formula & symmetry & system & functional & remark & result & experiment \\
\hline
CsCr3Se4 & P6/mmm & - & r²SCAN & the magnetic order is undecided & max. atomic moment 3.16 μ_B; μ_0M 0.00 T; spin polarization ratio at the Fermi energy (absolute value) 0.00 %; E(lowest non-FM order) − E(FM) -87 meV per magnetic atom & - \\
(310) cubic Ti4Ni3Sn4 surface & P-43m, No. 215 & spin-paired calculation & r²SCAN & - & surface energy 1.69 J/m2 & - \\
Ni2Be3B & P63/mmc & compare: mixture & LDA against the same mixture & - & ΔE_LDA vs. competing-phase mixture 36 meV atom⁻¹ & - \\
orthorhombic Sr2NiGa5Si & Cmcm, No. 63 & - & GGA-PBEsol & - & average volume per atom 19.5 A^3/atom & - \\
NbAl2C3 & P3 & - & r2SCAN+rVV10 & - & density ρ 4.05 g/cc; energy above the lowest-energy combination of other phases 240 meV atom⁻¹; cohesive energy of the solid 6.34 eV per atom; electronic density of states at the Fermi level N(E_F) 0.23 per eV per atom & - \\
(10-11) hexagonal TiNb3B8 surface & P6/mmm, No. 191 & - & r²SCAN & - & surface energy 2.83 J/m2 & - \\
(001) tetragonal WFe4SiB2 surface & I4/mcm, No. 140 & - & r²SCAN & - & surface energy 2.27 J/m2 & - \\
SrMo8O12 & P4/mnc & (210) surface & r²SCAN & - & surface energy 1.57 J/m2 & - \\
tetragonal InNb3O6 & P4/mmm, No. 123 & - & r²SCAN & - & average volume per atom 13.6 A^3/atom & - \\
Pd2Si & P-62m & - & r²SCAN & - & energy released in the reaction with solid sulfur 0.53 eV per S atom; weight gain in the first step of sulfur uptake 53.2 % & - \\
LiNi3O4 & Cmmm & - & HSE & - & calculated direct band gap 2.12 eV; density ρ 5.86 g/cc; energy above the lowest-energy combination of other phases 15 meV atom⁻¹ & - \\
triclinic Sr2IrSiSe6 & P-1, No. 2 & - & r²SCAN & - & density ρ 5.56 g/cc; energy above the lowest-energy combination of other phases 69 meV atom⁻¹; cohesive energy of the solid 4.24 eV per atom & - \\
zinc-blende gallium monophosphide & - & - & r²SCAN & - & density ρ 4.13 g/cc; energy above the lowest-energy combination of other phases -459 meV atom⁻¹; cohesive energy of the solid 3.64 eV per atom & density = 4.13 g/cm³ (theoretical density), cohesive energy = 174 kcal/mol (zincblende) \\
trigonal LiMnSe2 & P-31m, No. 162 & - & r²SCAN & - & formation enthalpy -0.98 eV per atom & - \\
HfZr2O6 & P21/c & - & r²SCAN & - & average volume per atom 11.7 A^3/atom & - \\
Ba3Ca2O5 & P3 & - & r²SCAN & - & calculated direct band gap 2.32 eV & - \\
orthorhombic Sr2Y2Se5 & Cmcm, No. 63 & - & r²SCAN & - & formation enthalpy -2.26 eV per atom & - \\
tetragonal Ta2MoO7 & P4/mmm, No. 123 & - & r2SCAN+U+rVV10 & - & magnetic moment 0.00 Bohr magnetons per atom & - \\
orthorhombic CuAl2PN4 & Pmn2_1, No. 31 & - & r²SCAN & - & magnetic moment 0.00 Bohr magnetons per atom & - \\
monoclinic Y2CoTi2N5 & C2/m, No. 12 & - & r²SCAN & - & average volume per atom 13.6 A^3/atom & - \\
hexagonal Tb6CrTe2 & P-62m, No. 189 & - & r²SCAN & - & average volume per atom 27.9 A^3/atom & - \\
hexagonal ScAlZrSe5 & P6_3mc, No. 186 & - & r2SCAN+rVV10 & - & formation enthalpy -1.40 eV per atom & - \\
tetragonal CrAl2 & I4/mmm, No. 139 & - & r²SCAN & - & magnetic moment 0.00 Bohr magnetons per atom & - \\
monoclinic ordered Cs1.5Rb0.5PbSn & C2, No. 5 & - & HSE06 with spin-orbit coupling & - & HSE06+SOC band gap 1.03 eV; spin splitting at the top of the valence band with the HSE06 hybrid functional 0.000 meV; VBM k-linear spin-splitting strength (HSE06+SOC) 0.09 eV Å; Rashba contribution to the spin texture at the valence band edge (HSE06) 67 %; proportion of spin along one axis at the top of the valence band (HSE06 functional) 60 %; overall weight of one spin axis in the VB-edge spin texture with the HSE06 hybrid functional 58 % & - \\
(10-1) monoclinic Tl4SnS4 surface & P2/m, No. 10 & - & r2SCAN+rVV10 & - & surface energy 0.24 J/m2 & - \\
monoclinic BaMnFe3O7 & C2, No. 5 & - & HSE & - & calculated direct band gap 2.89 eV; density ρ 4.95 g/cc; energy above the lowest-energy combination of other phases 8 meV atom⁻¹ & - \\
CaMn2GeN4 & Pm & - & r²SCAN & - & calculated band gap E_g 0.88 eV & - \\
rhombohedral AcNi2Ge & R-3m, No. 166 & - & r²SCAN & - & calculated band gap E_g 0.00 eV & - \\
monoclinic Fe2Nb4O13 & C2/m, No. 12 & - & r²SCAN & - & max. atomic moment 3.56 μ_B; μ_0M 0.00 T; E(lowest non-FM order) − E(FM) -282 meV per magnetic atom & - \\
rhombohedral Mg3TiO5 & R-3m, No. 166 & - & r²SCAN & - & average volume per atom 10.3 A^3/atom & - \\
tetragonal LiMn2IrPt2 & P4/mmm, No. 123 & - & r²SCAN & - & average volume per atom 14.1 A^3/atom & - \\
monoclinic HgGe2Bi2 & P2_1/m, No. 11 & - & r2SCAN+rVV10 & - & average volume per atom 28.7 A^3/atom & - \\